DFT results

The reaction N-AlCl2* + NH2 → N-AlCl(NH2)* + Cl (ligand's substitution by a radical; following N-H* + AlCl3 → N-AlCl2* + HCl; the grafted Al is bonded to one N and two NH2 of the surface) on AlN(10-10) passivated with one NH2 group per top-layer Al and one H atom per top-layer N (in-plane supercell area of 0.93 nm²) was studied in r2SCAN+rVV10, where its new Al-N bond length in the product equals 1.85 Å.